First-principles data

According to Meep, on r²SCAN with the gap of HSE06, Lu3TaO7 in C2221 (gap: HSE06, wavelength: 1460, pitch: 656, height: 1168) has a flat-lens zone efficiency at λ = 1460 nm of 54.2 %.